Computed values

crystal & system & functional & remark & thermochemical threshold energy at 0 K [eV] \\
\hline
gas-phase electron–SiCl3(NH2) collision process yielding the SiCl2(NH2)⁺ fragment ion, a neutral Cl atom and 2 free electrons & - & CCSD(T)//ωB97X-D3(BJ) & not checked against measurements & 11.73 \\
dissociative attachment of a free electron to SnOCl2 (gas phase, products SnOCl⁻ and Cl) & - & r²SCAN-D4//ωB97X-D3(BJ) & not checked against measurements & -0.31 \\
gas-phase dissociative ionization e⁻ + C6H5Br → C6H4Br⁺ (SMILES Brc1[c]cccc1) + H + 2 e⁻ & parent molecule: bromobenzene & B2GP-PLYP-D3(BJ)//ωB97X-D3(BJ) & this method's mean absolute error is over its lab check's limit & 13.32 \\
the gas-phase dissociative ionization e⁻ + IrI(CO) → IrI + CO⁺ + 2 e⁻ & - & CCSD(T)//ωB97X-D3(BJ) & not checked against measurements; a ground state's spin is unsure & 16.32 \\
the gas-phase dissociative electron attachment e⁻ + Mo(NH2)4 → Mo(NH2)3⁻ + NH2 & - & r²SCAN-D4//ωB97X-D3(BJ) & not checked against measurements & 2.56 \\
dissociative attachment of a free electron to IrO2(OH) (gas phase, products IrO(OH)⁻ and O) & - & r²SCAN-D4//ωB97X-D3(BJ) & not checked against measurements & 3.10 \\
the gas-phase dissociative electron attachment e⁻ + GaF → Ga⁻ + F & - & PBE0-D3(BJ)//ωB97X-D3(BJ) & not checked against measurements; an atom's spin-orbit lowering may be too small & 5.50 \\
gas-phase dissociative ionization e⁻ + Sn(tBu)(NMe2) → Sn(NMe2)⁺ + tBu + 2 e⁻ & - & B2GP-PLYP-D3(BJ)//ωB97X-D3(BJ) & not checked against measurements & 8.18 \\
gas-phase electron-impact dissociative ionization NbO(OH) + e⁻ → O⁺ + Nb(OH) + 2e⁻ & - & PBE0-D3(BJ)//ωB97X-D3(BJ) & not checked against measurements & 21.07 \\
gas-phase dissociative electron attachment e⁻ + SiF(NHMe) → Si(NHMe) + F⁻ & - & r²SCAN-D4//ωB97X-D3(BJ) & not checked against measurements & 2.91 \\
gas-phase dissociative ionization e⁻ + InHMe → InMe⁺ + H + 2 e⁻ & - & CCSD(T)//ωB97X-D3(BJ) & not checked against measurements & 8.74 \\
reaction CF3CF2CHF2(g) + e⁻ → C2F5(g) + CHF2⁻(g) & parent molecule: 1,1,1,2,2,3,3-heptafluoropropane & r²SCAN-D4//ωB97X-D3(BJ) & not checked against measurements & 3.07 \\
gas-phase dissociative ionization e⁻ + InMe(vinyl) → InMe⁺ + C2H3 + 2 e⁻ & - & r²SCAN-D4//ωB97X-D3(BJ) & not checked against measurements & 8.66 \\
the gas-phase dissociative electron attachment e⁻ + SeO2Cl → SeO2⁻ + Cl & - & B2GP-PLYP-D3(BJ)//ωB97X-D3(BJ) & not checked against measurements & -1.38 \\
the gas-phase dissociative electron attachment e⁻ + YFCl2 → YCl2 + F⁻ & - & ωB97M-V//ωB97X-D3(BJ) & not checked against measurements & 3.50 \\
gas-phase dissociative ionization e⁻ + TiCp(OH)2 → TiCp(OH)⁺ + OH + 2 e⁻ & - & B2GP-PLYP-D3(BJ)//ωB97X-D3(BJ) & not checked against measurements & 10.92 \\
gas-phase electron–SiF2Br2 collision process yielding the SiFBr2⁺ fragment ion, a neutral F atom and 2 free electrons & - & r²SCAN-D4//ωB97X-D3(BJ) & not checked against measurements & 14.48 \\
gas-phase dissociative ionization e⁻ + SbH2(OiPr) → SbH2 + OiPr⁺ (rearranged) + 2 e⁻ & - & PBE0-D3(BJ)//ωB97X-D3(BJ) & not checked against measurements & 8.26 \\
gas-phase ion-pair formation e⁻ + c-C4H6F2 → C4H5F2⁺ (SMILES FC1(F)[CH]CC1) (rearranged) + H⁻ + e⁻ & parent molecule: 1,1-difluorocyclobutane & ωB97M-V//ωB97X-D3(BJ) & not checked against measurements & 10.58 \\
the gas-phase dissociative electron attachment e⁻ + PGMEA → CH3OCH2C(CH3)OC(O)CH3⁻ (as loosely held pieces) + H & parent molecule: 1-methoxy-2-propyl acetate & PBE0-D3(BJ)//ωB97X-D3(BJ) & not checked against measurements & 2.84 \\
gas-phase dissociative ionization e⁻ + HfMeCl2 → HfCl2 + CH3⁺ + 2 e⁻ & - & r²SCAN-D4//ωB97X-D3(BJ) & not checked against measurements & 13.34 \\
electron-induced dipolar dissociation of gaseous InH2(OH) into InH2⁺ and OH⁻ & - & r²SCAN-D4//ωB97X-D3(BJ) & not checked against measurements & 8.99 \\
gas-phase electron-impact dissociative ionization PdCl2 + e⁻ → Cl⁺ + PdCl + 2e⁻ & - & B2GP-PLYP-D3(BJ)//ωB97X-D3(BJ) & not checked against measurements & 15.00 \\
gas-phase dissociative ionization e⁻ + MoO2(NEt2) → MoO(NEt2) + O⁺ + 2 e⁻ & - & ωB97M-V//ωB97X-D3(BJ) & not checked against measurements & 20.27 \\